First-principles data

| compound | method | remark | result |
|---|---|---|---|
| diffusion of the pair of substitutional Zn and a vacancy on Ru sites along the Σ3 (112)[1-10] symmetric tilt grain boundary in CsCl-type RuAl | PBEsol | not checked against measurements | migration barrier (along [1-10]) 2.49 eV |
| diffusion of the N vacancy along the Σ17 (410)[001] symmetric tilt grain boundary in rock-salt TiN | RPBE | not checked against measurements | migration barrier (along [001]) 1.76 eV; migration barrier (along [1-40]) 2.47 eV; migration barrier in the easiest direction minus the bulk's -1.57 eV; migration barrier in the easiest direction minus the bulk's, plus the segregation energy -1.31 eV |